DFT results

r²SCAN+rVV10 run on 1T-platinum disulfide (space group P-3m1, no. 164), at 600 K finished: frequency below which heat is carried in 100 nm grains (50%) = 95 cm-1, frequency below which heat is carried in 100 nm grains (90%) = 154 cm-1
r2SCAN run on rhombohedral KZn4Sb3O12 (space group R3, no. 146), at 600 K finished: frequency below which heat is carried in 100 nm grains (50%) = 56 cm-1, frequency below which heat is carried in 100 nm grains (90%) = 167 cm-1
r2SCAN run on Y2SiO5 (space group P21/c), at 300 K finished: frequency below which heat is carried in 100 nm grains (50%) = 82 cm-1, frequency below which heat is carried in 100 nm grains (90%) = 300 cm-1
r²SCAN+rVV10 run on monoclinic BaP3 (space group C2/m, no. 12), at 600 K finished: frequency below which heat is carried in 100 nm grains (50%) = 49 cm-1, frequency below which heat is carried in 100 nm grains (90%) = 110 cm-1